Computed values

Calculations on a (010)-oriented surface of Y₂PdGe (space group Amm2) (thickness t = 5.8 Å) with HSE06 (remark: doubtful: it includes the strain energy of another functional's geometry) yield a surface energy of 1.47 J/m².
Calculations on a sheet of GdSI with optPBE-vdW yield a largest spin moment on one atom of 6.754 μB.
Calculations on ordered CdSe₀.₆Te₀.₄ (space group Imm2) with LMBJ yield a mean electron effective mass of 0.16 electron masses.
Calculations on the neutral fluorine interstitial in ordered Hf₀.₅Ti₀.₅Se₂ (space group Imma) (24-atom supercell, referenced to the pure elements) with SevenNet-l3i5 (machine-learned potential) yield a formation energy of -0.90 eV.
Calculations on a (112̄0)-oriented surface of RhCo₂Ni (space group P3m1) (thickness t = 5.1 Å) with PBEsol yield a density of states within about 0.2 eV of the Fermi level of 1.363 states/eV per atom, a spin polarisation near the Fermi level of -64.73 % and a largest spin moment on one atom of 1.982 μB.
Calculations on the (100) surface of MnNiCu2 (space group I-4m2) (3.6 Å film) with r2SCAN (remark: doubtful) yield a spin polarisation near the Fermi level of -12.15 %.
Calculations on a (010)-oriented surface of Mg₂ZnO₃ (space group Ama2) (thickness t = 4.0 Å) with MS1 yield an ionization potential of 5.63 eV.
Calculations on a (100)-oriented surface of RbMgAgTe₂ (space group I4̄m2) (thickness t = 6.7 Å) with PBEsol yield a calculated band gap of 0.60 eV.
With optB88-vdW, we obtain for a neutral tungsten monovacancy in 2H-tungsten ditelluride (space group P6₃/mmc) (24-atom cell, Te-rich growth conditions) (remark: doubtful: it includes the strain energy of another functional's geometry) a formation energy of 2.19 eV.
With HSE12, we obtain for a (100)-oriented surface of MgHg₂S₃ (space group Cmc2₁) (thickness t = 12.3 Å) a calculated smallest direct gap of 2.687 eV.
Calculations on Cs2AgAs (space group Cmcm) with MS-PBEl yield a hole mass (harmonic mean over directions) of 1.376 m_e.
Calculations on nitrogen substituting for oxygen (site 3 of 3) in vanadium pentoxide (space group P2₁/c) (10% N substitution) with HSE06+D3(BJ) yield a calculated gap between filled and empty levels of 1.929 eV, a net spin moment of the cell of 1 μB and a largest spin moment on one atom of 0.580 μB.
Calculations on a (100)-oriented surface of MgLaPdSi₂ (space group I4̄m2) (thickness t = 12.5 Å) with TASK yield a work function of 3.46 eV.
With MS2, we obtain for a (010)-oriented surface of RbBeCl₃ (space group Cmc2₁) (thickness t = 13.7 Å) (remark: doubtful: it includes the strain energy of another functional's geometry) a surface energy of 0.11 J/m².
Calculations on the (110) surface of Sc5As4S (space group I4/m) (12.0 Å film) with r²SCAN+SOC yield a density of states within about 0.2 eV of the Fermi level of 0.217 states/eV per atom.
With r²SCAN+SOC, we obtain for a (100)-oriented surface of SrLa₇ (space group Immm) (thickness t = 9.2 Å) (remark: doubtful: it includes the strain energy of another functional's geometry) a surface energy of 0.75 J/m².